Ca1 Cr1 Mg2 N4 [#31] was studied in DFT (r2SCAN) (remark: signs depend on the cell's orientation), where its purely electronic Pockels coefficient r33 equals 1.67 pm/V, its purely electronic Pockels coefficient r13 equals -1.10 pm/V, its purely electronic Pockels coefficient r51 equals -1.11 pm/V, its purely electronic Pockels coefficient r23 equals -0.33 pm/V and its purely electronic Pockels coefficient r42 equals -0.32 pm/V.
Within DFT (r2SCAN), Fe2 Sc1 Si2 [#57] (at 300 K) is found to have a 50% quantile of the κ$_L$-weighted phonon frequency distribution for a 100 nm grain size of 136 cm^-1 and a 90% quantile of the κ$_L$-weighted phonon frequency distribution for a 100 nm grain size of 258 cm^-1.
Cu1 N1 S1 Zr1 [#166] was studied in DFT (r2SCAN), where its average frequency weighted by the Cu partial VDOS equals 116 cm^-1, its average frequency weighted by the Zr partial VDOS equals 202 cm^-1, its average frequency weighted by the N partial VDOS equals 521 cm^-1 and its average frequency weighted by the S partial VDOS equals 249 cm^-1.
Na4 S4 Sn1 [#114] (at 300 K) was studied in DFT (r2SCAN), where its 50% quantile of the κ$_L$-weighted phonon frequency distribution for a 100 nm grain size equals 40 cm^-1 and its 90% quantile of the κ$_L$-weighted phonon frequency distribution for a 100 nm grain size equals 165 cm^-1.
Ba1 Ge1 Sr1 [#62] was studied in DFT (r2SCAN), where its percentage change in lattice constant a for a volume change of 1% equals 0.39, its percentage b-axis strain at 1% volumetric strain equals 0.33 and its percent change in lattice parameter c per 1% change in volume equals 0.28.
TiSn9O20 [C2/m] (at 600 K) was studied in DFT (r2SCAN), where its phononic part of the thermal conductivity for heat flow along the crystallographic a axis equals 12 W/m-K, its LTC along the b-axis equals 11 W/m-K and its lattice part of the thermal conductivity along c equals 10 W/m-K.
Within r2SCAN+U, B2 Fe1 O6 Sn1 [#2] (at 300 K) is found to have a cutoff frequency for 50% of the phonon heat transport of 90 cm^-1 and a cutoff frequency for 90% of the phonon heat transport of 215 cm^-1.
Bi4 O4 Se3 [#38] was studied in r2SCAN with spin–orbit coupling (remark: The undoped crystal's own electrons and holes change the coefficient by 10 μV/K or more up to 10¹⁹ per cm³ at 600 K and up to 10¹⁹ at 900 K, and the second set's often at heavier doping and lower temperature too. Those values hang on the gap, and on giving electrons and holes the same relaxation time. r2SCAN usually makes a gap too narrow. HSE06 gives these bands a gap of 0.71 eV), where its intrinsic c-axis thermopower at 300 K equals -804 μV/K, its intrinsic c-axis thermopower at 600 K equals -487 μV/K and its intrinsic c-axis thermopower at 900 K equals -375 μV/K.
Cr1 Ga1 O6 Sb1 [#102] was studied in r2SCAN+U, where its mean on-site interatomic force constant (IFC) for Ga equals 252 N/m, its mean on-site interatomic force constant (IFC) for Cr equals 411 N/m, its mean on-site interatomic force constant (IFC) for Sb equals 531 N/m and its mean on-site interatomic force constant (IFC) for O equals 247 N/m.
Within r2SCAN+rVV10, C$_4$H$_6$ClLiN$_2$ [#29] is found to have a mean on-site interatomic force constant (IFC) for Li of 64 N/m, a mean on-site interatomic force constant (IFC) for C of 864 N/m, a mean on-site interatomic force constant (IFC) for N of 680 N/m, a mean on-site interatomic force constant (IFC) for H of 220 N/m and a mean on-site interatomic force constant (IFC) for Cl of 46 N/m.
Within r2SCAN+rVV10, As1 Bi3 S6 [#11] is found to have a closest As–S contact distance of 2.25 angstrom and a closest Bi–S contact distance of 2.61 angstrom.
CaNi2F6 [P-31m] (at 300 K) was studied in r2SCAN+U, where its cubic-to-harmonic force ratio in percent at classical thermal displacements equals 21, its % of heat-carrying phonon scattering from 4ph processes equals 8 and its percentage contribution of tunneling to thermal conductivity equals 5.